Computed values

Compound	Symmetry	System	Functional	Remark	Result
monoclinic HfO2	P21/c	N on O's site next to Sc on Hf's site, in its lowest form at each charge	HSE06	the pair may not be bound; not checked against measurements	relaxation volume (charge state -2, electron reservoir at the VBM) 3.8 Å^3; relaxation volume in charge state -2 with the Fermi level at the conduction band minimum 3.7 Å^3; change in formation energy per unit tensile biaxial strain in the (001) plane for charge state -2 with the Fermi level at the valence band maximum -110 meV/%; strain derivative of the defect formation energy under uniaxial tension along [100], charge state -2, Fermi level at the VBM -101 meV/%
3C-silicon carbide	No. 216	(P(Si) + Al(Si)) complex, in its lowest form at each charge	HSE06	not checked against measurements	relaxation volume in charge state 0 0.9 Å^3; biaxial strain coefficient of the defect formation energy ((001) plane, tensile positive), lowest value over all orientations, charge state 0 -25 meV/%; largest (most positive or least negative) strain derivative of the formation energy among defect orientations, (001) biaxial tension, q = 0 -12 meV/%; dE_f/dε for uniaxial stress ∥ [110] (ε > 0 in tension, q = 0, min. over orientations) -16 meV/%; highest slope of formation energy vs. tensile strain among defect orientations, uniaxial stress along [110], charge 0 -7 meV/%
zircon-type hafnium orthosilicate	-	(F(O) + Al(Si)) complex, in its lowest form at each charge	HSEsol	not checked against measurements	relaxation volume (charge state +1, electron reservoir at the VBM) 4.8 Å^3; relaxation volume in charge state +1 with the Fermi level at the conduction band minimum 8.4 Å^3
wurtzite AlN	P63mc	Be on Al's site next to Zn on Al's site, in its lowest form at each charge	r²SCAN	not checked against measurements	relaxation volume (charge state -1, electron reservoir at the VBM) -0.7 Å^3; relaxation volume in charge state -1 with the Fermi level at the conduction band minimum -7.4 Å^3; change in formation energy per unit tensile biaxial strain in the (001) plane for charge state -1 with the Fermi level at the valence band maximum -128 meV/%; strain derivative of the defect formation energy for uniaxial stress along [100] (tensile strain positive), charge state -1, E_F at the VBM, minimum over defect orientations -47 meV/%; max ∂E_form/∂ε for [100] uniaxial stress, tension positive, maximum taken over orientations, charge state q = -1, ε_F = VBM -44 meV/%
bixbyite indium(III) oxide	No. 206	(Ga(In) + C(O)) complex, in its lowest form at each charge	HSE06	not checked against measurements	relaxation volume (charge state +2, electron reservoir at the VBM) 12.2 Å^3; relaxation volume in charge state +2 with the Fermi level at the conduction band minimum 24.1 Å^3; (dE_f/dε_∥)_min over orientations, (001) biaxial strain, tension positive, q = +2, E_F = E_VBM -219 meV/%; (dE_f/dε_∥)_max over orientations, (001) biaxial strain, tension positive, q = +2, E_F = E_VBM 33 meV/%; strain derivative of the defect formation energy for uniaxial stress along [110] (tensile strain positive), charge state +2, E_F at the VBM, minimum over defect orientations -103 meV/%; max ∂E_form/∂ε for [110] uniaxial stress, tension positive, maximum taken over orientations, charge state q = +2, ε_F = VBM 52 meV/%
alpha-quartz silicon dioxide	-	(C(O) + Al(Si)) complex, in its lowest form at each charge	DD-r2SCAN	depends on the cell's size; not checked against measurements	relaxation volume (charge state +1, electron reservoir at the VBM) 1.2 Å^3; relaxation volume in charge state +1 with the Fermi level at the conduction band minimum 21.8 Å^3; change in formation energy per unit tensile biaxial strain in the (001) plane for charge state +1 with the Fermi level at the valence band maximum -65 meV/%; strain derivative of the defect formation energy for uniaxial stress along [100] (tensile strain positive), charge state +1, E_F at the VBM, minimum over defect orientations -110 meV/%; max ∂E_form/∂ε for [100] uniaxial stress, tension positive, maximum taken over orientations, charge state q = +1, ε_F = VBM 72 meV/%
alpha-aluminum oxide	-	(Y(Al) + Ga(Al)) complex, in its lowest form at each charge	r²SCAN	not checked against measurements	relaxation volume (charge state -2, electron reservoir at the VBM) 30.0 Å^3; relaxation volume in charge state -2 with the Fermi level at the conduction band minimum 14.1 Å^3; change in formation energy per unit tensile biaxial strain in the (001) plane for charge state -2 with the Fermi level at the valence band maximum -1019 meV/%; strain derivative of the defect formation energy under uniaxial tension along [100], charge state -2, Fermi level at the VBM -359 meV/%
gallium(III) arsenide	-	point defect Pd(Ga), in its lowest form at each charge	r²SCAN	the spin is unsure	relaxation volume (charge state +1, electron reservoir at the VBM) 0.4 Å^3; relaxation volume in charge state +1 with the Fermi level at the conduction band minimum 18.1 Å^3; (dE_f/dε_∥)_min over orientations, (001) biaxial strain, tension positive, q = +1, E_F = E_VBM -61 meV/%; (dE_f/dε_∥)_max over orientations, (001) biaxial strain, tension positive, q = +1, E_F = E_VBM 27 meV/%; strain derivative of the defect formation energy for uniaxial stress along [110] (tensile strain positive), charge state +1, E_F at the VBM, minimum over defect orientations -30 meV/%; max ∂E_form/∂ε for [110] uniaxial stress, tension positive, maximum taken over orientations, charge state q = +1, ε_F = VBM 13 meV/%